At the PBE0-D3(BJ) level, the gas-phase reaction Sn(thd)2 → Sn(thd) + thd (thd: 2,2,6,6-tetramethyl-3,5-heptanedionato) shows a d_min(Sn-O) to the leaving ligand in the reactant of 2.138 Å, a maximum Sn-O distance to the leaving ligand in the reactant of 2.264 Å, a total Wiberg-Mayer bond index to the leaving ligand of 0.82, a q_Bader(leaving ligand) in the reactant of -0.73 e and a vertical electronic dissociation energy (unrelaxed fragments) of 422 kJ mol⁻¹.
At the PBE0-D3(BJ) level, the gas-phase reaction Sn(hfac)2 → Sn(hfac) + hfac (hfac: hexafluoroacetylacetonato) shows a d_min(Sn-O) to the leaving ligand in the reactant of 2.161 Å, a maximum Sn-O distance to the leaving ligand in the reactant of 2.300 Å, a total Wiberg-Mayer bond index to the leaving ligand of 0.78, a q_Bader(leaving ligand) in the reactant of -0.75 e and a vertical electronic dissociation energy (unrelaxed fragments) of 422 kJ mol⁻¹.